Computed values

With r²SCAN, we obtain for a Zn atom (with a share of the trapped electrons; neighbours O at 1.94, 1.98 and 2.13 Å; nearest metal In at 2.52 Å; 2.7 Å from the defect) at an O vacancy holding one H (charge -1; as H on metal; the missing O was bonded to 1 In, 2 Ga and 1 Zn; nearest metals Ga at 1.8 Å, In at 2.5 Å, Ga at 2.5 Å, Zn at 2.7 Å and Zn at 2.9 Å) in amorphous InGaZnO4 of low density (5.53 g/cm³) (remark: such values missed their lab check; a learned potential made the glass; it may ionize in a larger cell; metals trap two of the electrons, and in HSE06 such forms are almost never as stable as charge +1; includes a lasting rearrangement of the glass) a ⁶⁷Zn quadrupole coupling constant (C_Q) of -22.9 MHz and a quadrupole asymmetry parameter η of 0.43.